First-principles data

With GGA-PBEsol, we obtain for SnGeSiN4 (space group Pm) (-0.5% uniaxial strain along [100]) a largest Ge–ligand distance in the first coordination shell of 1.885 Å and an average lateral strain of 0.125 %. With GGA-PBE, we obtain for PtIrGe2 (space group Pmc21) ((010) plane strained biaxially by -3.6%) a largest Ge–ligand distance in the first coordination shell of 2.922 Å and an out-of-plane strain ε_⊥ for the (010) orientation of 4.163 %. With LDA, we obtain for AlGeSiO6 (space group P2) (-1.6% biaxial strain in the (001) plane) a largest Ge–ligand distance in the first coordination shell of 1.743 Å and an out-of-plane strain ε_⊥ for the (001) orientation of 2.320 %. Calculations on GeF2 (space group Pnma) ((010) plane strained biaxially by +1.5%) with PBE+D3(BJ) yield a largest Ge–ligand distance in the first coordination shell of 1.997 Å and an out-of-plane strain ε_⊥ for the (010) orientation of -0.507 %. Calculations on GeSi3 (space group C2/m) (at 4 GPa) with r²SCAN yield a largest Ge–ligand distance in the first coordination shell of 2.407 Å and a change in cell volume of -3.940 %. Calculations on NbTiGe2 (space group Cmmm) with r²SCAN yield a largest Ge–ligand distance in the first coordination shell of 3.069 Å. Calculations on GeSi3O8 (space group P2/m) (uniaxial strain ε = -2.4% along [100]) with GGA-PBE yield a largest Ge–ligand distance in the first coordination shell of 1.941 Å and an average lateral strain of 0.674 %. Calculations on SnZn3Pd3Ge (space group Pm) ((001) plane strained biaxially by +2.4%) with GGA-PBEsol yield a largest Ge–ligand distance in the first coordination shell of 2.900 Å and an out-of-plane strain ε_⊥ for the (001) orientation of -3.143 %. Calculations on SnGeO4 (space group Pmn21) (-1% biaxial strain in the (010) plane) with GGA-PBE yield a largest Ge–ligand distance in the first coordination shell of 1.968 Å and an out-of-plane strain ε_⊥ for the (010) orientation of 1.186 %. With rev-vdW-DF2, we obtain for Sn2Ge2Se3Te (space group Pm) ((001) plane strained biaxially by +0.75%) a largest Ge–ligand distance in the first coordination shell of 2.831 Å and an out-of-plane strain ε_⊥ for the (001) orientation of -0.365 %. With GGA-PBEsol, we obtain for Si7C4Ge3 (space group Imm2) a largest Ge–ligand distance in the first coordination shell of 2.343 Å. With rev-vdW-DF2, we obtain for SnGe3SSe3 (space group Pm) (uniaxial strain ε = +2.4% along [010]) a largest Ge–ligand distance in the first coordination shell of 2.635 Å and an average lateral strain of -0.973 %. With GGA-PBE, we obtain for GeSi3C6 (space group Cm) ((001) plane strained biaxially by -1%) a largest Ge–ligand distance in the first coordination shell of 2.425 Å and an out-of-plane strain ε_⊥ for the (001) orientation of 0.667 %. Calculations on V3GeN (space group Cmcm) with r²SCAN yield a largest Ge–ligand distance in the first coordination shell of 2.570 Å. Calculations on Pd2Pt2GeSi3 (space group Pm) ((001) plane strained biaxially by -4.5%) with LDA yield a largest Ge–ligand distance in the first coordination shell of 2.698 Å and an out-of-plane strain ε_⊥ for the (001) orientation of 5.630 %. With LDA, we obtain for GeSi5N8 (space group Pm) ((010) plane strained biaxially by +2.4%) a largest Ge–ligand distance in the first coordination shell of 1.854 Å and an out-of-plane strain ε_⊥ for the (010) orientation of -0.913 %. With GGA-PBE, we obtain for SnCu6Ge (space group Pmm2) a largest Ge–ligand distance in the first coordination shell of 2.773 Å. With r2SCAN+D3(BJ), we obtain for GeS2 (space group Ibam) ((001) plane strained biaxially by +2.4%) a largest Ge–ligand distance in the first coordination shell of 2.228 Å and an out-of-plane strain ε_⊥ for the (001) orientation of -0.050 %. Calculations on In2Na2GeS6 (space group Cc) (uniaxial strain ε = +0.8% along [001]) with GGA-PBEsol yield a largest Ge–ligand distance in the first coordination shell of 2.242 Å and an average lateral strain of -0.212 %. Calculations on Ge3Cl8 (space group P21/c) (uniaxial strain ε = +0.8% along [010]) with rev-vdW-DF2 yield a largest Ge–ligand distance in the first coordination shell of 2.492 Å and an average lateral strain of -0.194 %. With GGA-PBEsol, we obtain for Ni2GeSi (space group Pmc21) ((010) plane strained biaxially by +2%) a largest Ge–ligand distance in the first coordination shell of 2.447 Å and an out-of-plane strain ε_⊥ for the (010) orientation of -2.251 %. Calculations on NiCo5HfGe6 (space group Cmm2) (uniaxial strain ε = +1.5% along [100]) with GGA-PBEsol yield a largest Ge–ligand distance in the first coordination shell of 2.630 Å and an average lateral strain of -0.335 %. With GGA-PBE, we obtain for NiPtGe2 (space group Pmc21) ((001) plane strained biaxially by +3.6%) a largest Ge–ligand distance in the first coordination shell of 3.020 Å and an out-of-plane strain ε_⊥ for the (001) orientation of -3.786 %. Calculations on SnGeO2S2 (space group Cmmm) (pressurized to 16 GPa) with GGA-PBE yield a largest Ge–ligand distance in the first coordination shell of 1.919 Å and a change in cell volume of -11.30 %.